Computed values

crystal, symmetry, case, method, result, measured
Zr₅TaN₅H₂, R3m, -, DFT-r2SCAN, mass per unit volume 8.18 g/cc; E_compound − E_competing phases 59 meV per atom; cohesive energy 6.50 eV per atom; DOS at the Fermi level 0.32 per eV per atom, -
TlBiTe₂ (thallium bismuth telluride), R3̄m, -, r2SCAN+rVV10, mass per unit volume 8.00 g/cc; E_compound − E_competing phases -34 meV per atom; cohesive energy 2.82 eV per atom, density 8.15 g/cm³ (X-ray density)
Co6Al5Si, Cmmm, -, DFT-r2SCAN, mass per unit volume 6.39 g/cc; E_compound − E_competing phases -7 meV per atom; cohesive energy 4.79 eV per atom; DOS at the Fermi level 0.23 per eV per atom, -
TiTa₃CoOs₃Sb₄, R3m, -, DFT-r2SCAN, mass per unit volume 12.36 g/cc; E_compound − E_competing phases 34 meV per atom; cohesive energy 6.04 eV per atom, -
Ti6PtPb, Pmna, -, DFT-r2SCAN, mass per unit volume 8.34 g/cc; cohesive energy 5.01 eV per atom; DOS at the Fermi level 0.703 per eV per atom, -
tetragonal zircon BiVO4, I41/amd, -, r2SCAN+rVV10, mass per unit volume 6.31 g/cc; E_compound − E_competing phases 18 meV per atom; cohesive energy 5.28 eV per atom, "density 6.25 g/cm³ (dreyerite, X-ray)"
WSi4As2P4, P21/m, -, rev-vdW-DF2, mass per unit volume 4.27 g/cc; E_compound − E_competing phases 64 meV per atom; DOS at the Fermi level 0.05 per eV per atom, -
B2O3, Ia-3, -, DFT-r2SCAN, mass per unit volume 1.31 g/cc; E_compound − E_competing phases 37 meV per atom; cohesive energy 6.69 eV per atom, "B2O3 (amorphous): density 1.844 g/cm³ (298 K, glass, 18-25 C); B2O3 (phase not stated): cohesive energy 748.81 kcal/mol (single crystal, 0 K)"
Mg₃TiSn₂N₆, Pmc2₁, -, DFT-r2SCAN, mass per unit volume 4.58 g/cc; E_compound − E_competing phases 41 meV per atom; cohesive energy 4.57 eV per atom, -
Li₃B₂C₆, P6/mmm, -, DFT-r2SCAN, mass per unit volume 2.25 g/cc; E_compound − E_competing phases 14 meV per atom; cohesive energy 5.96 eV per atom; DOS at the Fermi level 0.10 per eV per atom, -
Al₂S₃ (aluminium sulfide), Pna2₁, -, DFT-r2SCAN, mass per unit volume 2.73 g/cc; E_compound − E_competing phases 60 meV per atom; cohesive energy 4.39 eV per atom, "Al2S3 (P61): cohesive energy 4.59 eV per atom (heats of formation); Al2S3 (β, P63mc): density 2.47 g/cm³"
LaCuO₃, Cmcm, spin-paired calculation, r2SCAN+U, mass per unit volume 5.57 g/cc, -